DFT results

Compound & Space group & Method & Remark & Result \\
\hline
tetragonal YAgSn$_2$(100) slab & P4/mmm, No. 123 & DFT-r2SCAN & - & γ$_{surf}$ 0.8 J/m2 \\
tetragonal CsHf$_2$Ir$_8$Sb$_2$ & P4/mmm, No. 123 & DFT-r2SCAN & - & net magnetic moment μ 0.0 μB/atom \\
A15 Nb$_3$Ge & - & DFT-r2SCAN & the magnetic order is undecided & net magnetic moment μ 0.1 μB/atom \\
Rb2MgSnSe2S2 & P-421m & a learned potential, on slabs that it relaxed and DFT didn't & - & mean surface energy γ of the equilibrium morphology (slabs relaxed by ML force field, not by DFT) 0.35 J/m2; percentage area of the dominant form in the equilibrium habit, from slabs optimised with a machine-learned interatomic potential and not DFT 54 %; flatness of the Wulff construction from slabs optimized with a machine-learned interatomic potential and not with DFT 1; elongation of the Wulff polyhedron based on surface slabs relaxed by a machine-learned force field instead of DFT 2.13; ECS sphericity from MLFF-relaxed slabs without DFT relaxation 0.86 \\
trigonal Sc$_2$Ge$_2$Te$_5$ & P-3m1, No. 164 & DFT-r2SCAN & - & mass density 5.49 g cm⁻³; E$_{hull}$ (compound itself excluded from the hull) 79 meV/atom; atomisation energy per atom 3.77 eV atom⁻¹ \\
orthorhombic HfSnO$_4$ & P2$_1$2$_1$2, No. 18 & DFT-r2SCAN & - & net magnetic moment μ 0.0 μB/atom \\
cubic Ni$_2$Zn$_3$Si & Fd-3m, No. 227 & DFT-r2SCAN & - & net magnetic moment μ 0.0 μB/atom \\
orthorhombic KLaWO$_5$ & P2$_1$2$_1$2$_1$, No. 19 & DFT-r2SCAN & - & net magnetic moment μ 0.0 μB/atom \\
orthorhombic YScSiS & Cmcm, No. 63 & DFT-PBEsol & - & volume 19 Å^3/atom \\
orthorhombic ScGe$_2$VSe$_6$ & F222, No. 22 & r²SCAN+rVV10 & - & volume 24 Å^3/atom \\
CuAu-I ordered In$_{0.5}$Ga$_{0.5}$As(110) slab & P-4m2, No. 115 & DFT-r2SCAN & - & γ$_{surf}$ 0.8 J/m2 \\
MgBe4Se2S3 & Imm2 & HSE06 with spin-orbit coupling where it matters, averaged at 300 K, over all directions & - & HSE06 mean hole effective mass m$_h$* 0.51 m₀ \\